DFT results

W(110) (clean surface), surface W atom (bonded to 10 W, and to 2 Si of the adsorbate; 0.1 Å above the adsorbate-free surface's top heavy atom) beside intact adsorbed Si2H6, coverage 0.88 per nm² by r2SCAN ΔSCF on r2SCAN+rVV10 geometries (remark: its lab check passed, but had no case like this; partly dissociated, with a bond stretched by over 18%; at best metastable, as a reacted form is lower) => W 4f7/2 binding energy (referenced to the Fermi level, calibrated to one measured line) 31.13 eV, W 4f7/2 binding energy shift relative to the substrate peak -0.26 eV, W 4f7/2 core-level shift excluding final-state screening, relative to the same line of the substrate -0.18 eV, final-state contribution to the W 4f7/2 core-level shift relative to the substrate peak -0.08 eV